Computed values

When the decomposition of chemisorbed or physisorbed SiCl₃I to surface-bound SiCl₃ and I on Si/Ti-terminated Ti₅Si₃(0001) is calculated with r2SCAN+rVV10//rev-vdW-DF2 (remark: the same calculation in rev-vdW-DF2 missed its lab check; run without spin, with rev-vdW-DF2's change with spin added; the program warned about an electronic state; it probably has a faster way to split), the reaction barrier measured from the adsorbed reactant is 0.30 eV and the energy of the activated complex relative to the reactant in the gas phase is -2.28 eV.
We ran rev-vdW-DF2 on one Ni atom filling a monovacancy 3.0 Å beneath the Mo(100) surface and found that its height h of Ni above the top atoms of the bare surface is -3.08 angstrom, its shift of Ni from its lattice site is 0.07 angstrom, its Ni–Mo nearest-neighbour distance is 2.67 angstrom, its Bader net atomic charge Q(Ni) is -0.38 e and its maximum host-atom displacement is 0.22 angstrom.
When a free-standing (001) film of 6 cation layers cut from polar orthorhombic (Pca21) HfO2 (polar axis c, 1×2 cell, with 2 × (OH⁻ added on the positive face and H⁺ added on the negative face), doped with 1 Ti for Hf per 52 Å² cell, dopants in the outermost cation layer at the polarization's positive face) is calculated with r2SCAN+rVV10 (remark: not checked against measurements), the layer-resolved mean bond-vector change on doping, cation layer 1 from the positive polar surface is 0.09 angstrom, the layer-resolved mean bond-vector change on doping, cation layer 2 from the positive polar surface is 0.03 angstrom, the layer-resolved mean bond-vector change on doping, cation layer 3 from the positive polar surface is 0.01 angstrom, the layer-resolved mean bond-vector change on doping, cation layer 4 from the positive polar surface is 0.00 angstrom, the layer-resolved mean bond-vector change on doping, cation layer 5 from the positive polar surface is 0.00 angstrom and the layer-resolved mean bond-vector change on doping, cation layer 6 from the positive polar surface is 0.00 angstrom.
When the reaction IrCp(CO)2* + O* → Ir(cyclo[CCHCHCHCH])(CO)2* + OH* on Ir(111) precovered with 5.0 O per nm² (surface cell area 1.61 nm²) is calculated with rev-vdW-DF2 (remark: this method missed its lab check on clean surfaces' barriers; the clean surface's cell may differ in width), the change in transition-state energy from the clean surface, with both energies relative to the gas is 0.82 eV.
We ran RPBE//r2SCAN+rVV10 on the etch step PF3(g) → F (on 2 Ga) + PF2 (on 1 Ga and 1 O), with the surface's Ga-O parted (PF3 breaking its P-F bond) on pristine (010) facet of β-phase Ga₂O₃ (1.37 nm² surface cell) (remark: not checked against measurements; the path starts from an adduct; the saddle covers only a later part of the step; the saddle covers only part of the step; the surface is metastable, as it has a lower form) and found that its ΔE‡_rev is 2.03 eV.
We ran DD-PBE0 on HSE06 geometries on the point defect Mo_Al in sapphire (aluminum oxide) (charge +2, spin 1/2, about C1 symmetry, nucleus: Al with 6 O at 1.80 to 2.06 Å, 2.89 Å from the atom with the most spin) (remark: the isotropic part lacks core polarization) and found that its ²⁷Al Fermi contact coupling A_iso is 18.9 MHz and its ²⁷Al dipolar hyperfine coupling b (A∥ = a_iso + 2b) is 1.28 MHz.
We ran r2SCAN on an O atom (bonded to 3 In and 1 Zn; to 4 In and 1 Zn without the defect; 3.33 Å from the defect) at an O vacancy holding two H (charge +2; as one H on metal and a hydroxyl; the missing O was bonded to 2 In and 2 Zn; nearest metals In at 1.9 Å, Zn at 2.1 Å, Zn at 2.2 Å, In at 2.6 Å and Zn at 3.7 Å) in amorphous 5:1:3 indium-gallium-zinc oxide (remark: such values missed their lab check; a learned potential made the glass) and found that its ¹⁷O C_Q is 2.97 MHz and its asymmetry ηQ of the quadrupole coupling tensor is 0.42.
We ran CCSD(T)//ωB97X-D3(BJ) on the gas-phase dissociative ionization e⁻ + Rh(NH2)(chd) → Rh(chd) + NH2⁺ + 2 e⁻ (chd: 1,3-cyclohexadiene) (remark: not checked against measurements; some of this molecule's thresholds have a large triples correction) and found that its thermochemical threshold at 0 K is 14.88 eV.
We ran binary-encounter-Bethe (BEB) theory on G0W0 levels//ωB97X-D3(BJ) on gaseous toluene (remark: not checked against measurements) and found that its electron collisional ionisation rate coefficient in a Maxwellian plasma with kT_e = 2 eV is 5.7e-16 m³/s, its electron collisional ionisation rate coefficient in a Maxwellian plasma with kT_e = 3 eV is 4.1e-15 m³/s, its electron collisional ionisation rate coefficient in a Maxwellian plasma with kT_e = 5 eV is 2.5e-14 m³/s and its electron collisional ionisation rate coefficient in a Maxwellian plasma with kT_e = 10 eV is 1.2e-13 m³/s.
We ran r2SCAN-D4/SMD//B3LYP-D4 on the silicon nitride wet-etch step in which aqueous F⁻ with NH₄⁺ breaks the Si-N bond of the model cluster Si(OH)₃-NHSi(OH)₃ (associative mechanism, 3 additional explicit waters, preformed etchant complex at 1 mol/L) (remark: this method missed its lab check) and found that its free energy of the pre-reaction complex with respect to the isolated reactants at 25 °C is -8.6 kJ/mol, its G_rel of the 1st TS (forming Si–F bond, 25 °C, zero at separated reactants) is 28.3 kJ/mol, its ΔG of the first intermediate (adduct) vs. separated reactants at 25 °C is 15.5 kJ/mol, its relative Gibbs energy of TS2 (hydrogen transfer, 25 °C, separated reactants as zero) is 22.9 kJ/mol, its ΔG of the second intermediate vs. separated reactants (adduct, 25 °C) is -7.8 kJ/mol and its Gibbs free energy of TS3 (Si-N bond cleavage) relative to the separated reactants at 25 °C is 8.8 kJ/mol.
We ran HSE06 ΔSCF on r2SCAN+rVV10 geometries on an O atom (in a molecule with no bond to the surface; bonded to C and Si; accepting an H bond from N; one of 3 alike) of intact adsorbed SiPh(OMe)3 on β-Si3N4(0001) with 6.0 NH2 and 6.0 NH per nm² (coverage 0.67 per nm²) (remark: not checked against measurements) and found that its core-level O 1s binding-energy shift (relative to O bonded to C and Si in gaseous SiPh(OMe)3) is -0.77 eV.
We ran rev-vdW-DF2 on the reaction AlH2I* → AlH2* + I* on Al-terminated Ni2Al3(10-11) (remark: this method missed its lab check) and found that its reaction barrier measured from the adsorbed reactant is 0.20 eV and its energy of the activated complex relative to the reactant in the gas phase is -2.32 eV.